DFT results

[r2SCAN+D3(BJ)] C2H4S2 [Pna21], +2.25% shear strain between [010] and [100] (remark: doubtful: the cell may not be fully relaxed): calculated band gap = 2.20 eV